Calculated properties

Crystal; Symmetry; Case; Functional; Remark; Result
Hf2S3Se; C2/m; -; vdW-DF-C09; -; hole eff. mass (directional harmonic avg.) 0.308 mₑ
LiAuS; Cmcm; -; r²SCAN; doubtful: it relaxed to a cell whose proportions differ from the given one's by over 8%; "hole eff. mass (directional harmonic avg.) 1.042 mₑ; Voigt–Reuss–Hill shear modulus 9.19 GPa; isotropic Young's modulus in the Voigt–Reuss–Hill (VRH) scheme 24.59 GPa; νH 0.338; longitudinal acoustic velocity (polycrystalline average) 2.424 km/s"
La₄Se₅S; Pm; -; AM05; -; hole eff. mass (directional harmonic avg.) 0.732 mₑ
KClF₂; P6₃/mmc; -; LDA; -; hole eff. mass (directional harmonic avg.) 2.571 mₑ
ScGe₂NbO₈; I4̄m2; -; LDA; -; hole eff. mass (directional harmonic avg.) 2.576 mₑ
HgMg₃Te₃Se; Pm; -; PBEsol; -; "hole eff. mass (directional harmonic avg.) 0.240 mₑ; Voigt–Reuss–Hill shear modulus 12.68 GPa; isotropic Young's modulus in the Voigt–Reuss–Hill (VRH) scheme 34.32 GPa; highest phonon frequency at q = 0 for the cell used in the calculation 289.5 cm⁻¹; ΔH_mix relative to HgMg₃Te₄ (Amm2) and HgMg₃Se₄ (Amm2) 13.54 meV per atom; νH 0.353"
ScBiO₄; Cmmm; -; PBEsol; doubtful: the gap is so narrow that the bands may be inverted; hole eff. mass (directional harmonic avg.) 1.598 mₑ
CaMg₃PAsI₂; Pm; -; PBEsol; -; "hole eff. mass (directional harmonic avg.) 0.345 mₑ; highest phonon frequency at q = 0 for the cell used in the calculation 314.4 cm⁻¹; ΔH_mix relative to Ca₄PAsI₂ (P2/m) and Mg₄PAsI₂ (P2/m) -8.171 meV per atom"
LiTaSe₂; P6̄m2; -; PBEsol; -; hole eff. mass (directional harmonic avg.) 0.896 mₑ
Rb2SeI6; Fm-3m; -; PBEsol; doubtful; hole eff. mass (directional harmonic avg.) 0.701 mₑ
Cs₂TlInTe₂; Pm; 1:1 superlattice; AK13; doubtful; hole eff. mass (directional harmonic avg.) 1.580 mₑ
Rb₂KInI₂Br₂; P2/m; -; optB88-vdW; doubtful; hole eff. mass (directional harmonic avg.) 1.397 mₑ